DFT results

- amorphous HfO2-La2O3-Y2O3-SiO2 (11.7 mol% La2O3, 11.7 mol% Y2O3 and 11.1 mol% SiO2, balance HfO2): r²SCAN with HSE06's shift (remark: a learned potential made the glass) calculated optical band gap (Tauc) 5.527 eV, RI at 633 nm 2.022
- amorphous Se35Ge34Si31: r²SCAN with HSE06's shift (remark: a learned potential made the glass; this method failed a lab check: Tauc gap, between like materials) calculated optical band gap (Tauc) 1.152 eV
- amorphous Al2O3-Li2O-SiO2 (29.9 mol% Li2O and 29.1 mol% SiO2, balance Al2O3): r²SCAN with HSE06's shift (remark: a learned potential made the glass) calculated optical band gap (Tauc) 5.836 eV, RI at 633 nm 1.595
- amorphous Al2O3-Ta2O5 (46 mol% Ta2O5, balance Al2O3): r²SCAN with HSE06's shift (remark: a learned potential made the glass) calculated optical band gap (Tauc) 4.985 eV, RI at 633 nm 1.895
- amorphous La2O3-Lu2O3-HfO2 (28.2 mol% Lu2O3 and 18.2 mol% HfO2, balance La2O3): r²SCAN with HSE06's shift (remark: a learned potential made the glass) calculated optical band gap (Tauc) 4.988 eV, RI at 633 nm 2.052
- amorphous Hf0.55Si0.37Zr0.08O2: r²SCAN with HSE06's shift (remark: a learned potential made the glass) calculated optical band gap (Tauc) 5.808 eV, RI at 633 nm 1.841
- amorphous Si0.56Al0.24B0.2O0.73N0.7: r²SCAN with HSE06's shift (remark: a learned potential made the glass) calculated optical band gap (Tauc) 5.127 eV, RI at 633 nm 1.754
- amorphous Ge39Se31Ga30: r²SCAN with HSE06's shift (remark: a learned potential made the glass; this method failed a lab check: Tauc gap, between like materials) calculated optical band gap (Tauc) 0.899 eV